Computed values

| compound | symmetry | case | theory | remark | result | experiment |
|---|---|---|---|---|---|---|
| t-Te | - | substitutional As atom, substitution level 1/27 | PBE+D3(BJ) | - | substitution energy E_sub 0.20 eV | - |
| In3Al2P5 | R3m | (11-20) surface, 6.1 Å film | PBE | - | E_vac − E_CBM 4.70 eV | - |
| CuCo | #10 | (0 0 1) face, film 18.2 angstroms in thickness | PBEsol | - | work function Φ 5.02 eV | - |
| Cr | #229 | substitutional Mo atom, substitution level 1/32 | PBE | doubtful | average DOS within approximately ±0.4 eV of the Fermi level 0.779 states/eV per atom | - |
| MnP-type PtGe | #62 | (0 0 1) face, film 12.3 angstroms in thickness | PBE | - | surface energy 1.10 J/m2 | - |
| AuPtLa2 | #38 | (0 1 0) face, film 7.9 angstroms in thickness | PBEsol | - | computed band gap 0.00 eV | - |
| Bi | - | (11-20) slab, thickness ≈ 12 Å | PBE | doubtful | average DOS within approximately ±0.2 eV of the Fermi level 0.118 states/eV per atom | - |
| zinc-blende Sn0.5Ge0.5 | - | - | PBEsol | - | average DOS within approximately ±0.4 eV of the Fermi level 0.064 states/eV per atom; isotropic shear modulus μ (Hill approximation) 30.83 GPa; Hill-averaged Young's modulus 77.51 GPa; stiffness matrix element C11 83.00 GPa; stiffness matrix element C12 38.26 GPa; stiffness matrix element C44 38.22 GPa | - |
| ordered Ga0.4Al0.6As | #44 | (1 0 0) face, film 6.1 angstroms in thickness | PBE | - | surface energy 0.70 J/m2 | - |
| FeNi | #187 | (11-20) face, film 4.9 angstroms in thickness | PBEsol | - | surface energy 2.62 J/m2 | - |
| MoW2NbSe8 | #187 | Br replacing Se (site 3 of 4), substitution level 1/24 | GFN1-xTB (tight binding) | - | average DOS within approximately ±0.4 eV of the Fermi level 0.328 states/eV per atom | - |
| rutile VO2 | - | (1 0 0) face, film 6.9 angstroms in thickness | PBE+U | - | spin polarization near E_F 100 %; largest atomic spin magnetic moment 1.621 Bohr magnetons | - |
| Ge5C3 | #215 | N replacing C, x_N = 8.33% | PBEsol | - | lattice parameter a 4.867 angstrom; ⟨d_NN⟩ (dopant site, 4-fold coordination) 2.089 angstrom; ΔV_atom/V_atom -0.116 % | - |
| Mo2WS6 | #8 | - | PBE | - | m_h* (harmonic average over directions) 0.741 m₀ | - |
| TiHfN2Cl2 | #11 | atomically thin sheet, 1 layer thick | PBE+D3(BJ) | - | computed band gap 1.12 eV | - |
| Cu2OSe | #115 | -1.6% biaxial strain in the (001) plane, indexed on the ordered cell | PBE | - | lattice parameter a 3.200 angstrom; lattice parameter c 5.968 angstrom | - |
| Rh | - | (111) slab, ~9 Å thick, outermost Rh replaced by Co | PBE | - | average nearest-neighbor distance 2.536 angstrom; distance between the outermost atomic planes 6.338 angstrom; substituent–host nearest-neighbor distance in the film 2.536 angstrom | - |
| B1 NaH | - | neutral Na vacancy, supercell size: 32 atoms | PBEsol | - | total magnetic moment per cell 1 Bohr magnetons; largest atomic spin magnetic moment 0.037 Bohr magnetons | - |
| Rb | Im-3m | K substituting for Rb, 1 in 32 | r2SCAN | - | average DOS within approximately ±0.4 eV of the Fermi level 0.871 states/eV per atom | - |
| β-GaSe | #194 | atomically thin sheet, 1 layer thick | LDA | - | E_vac − E_VBM 6.08 eV | GaSe (phase not stated): ionisation energy 5.4 eV |
| Zn3Cd2MgO6 | #146 | Y replacing Cd (site 2 of 2), substitution level 1/4 | PBE | - | lattice parameter a 5.980 angstrom; lattice parameter c 16.19 angstrom; ⟨d_NN⟩ (dopant site, 4-fold coordination) 2.177 angstrom; ΔV_atom/V_atom 1.016 % | - |
| NbO | #221 | neutral Nb vacancy, supercell size: 24 atoms | PBEsol | - | mean outward NN displacement Δr around the defect 0.025 angstrom; maximum host-atom displacement 0.067 angstrom | - |
| Sb2Te3 | #62 | atomically thin sheet, 1 layer thick | r2SCAN+D4 | - | computed band gap 0.96 eV | bulk Sb2Te3 (phase not stated): band gap 0.3 eV (thermal gap, slowly crystallized samples; zero gap also reported) |
| Ca2BaF6 | #164 | (10-10) face, film 14.0 angstroms in thickness | SevenNet-l3i5 (machine-learned potential) | - | surface energy 0.49 J/m2 | - |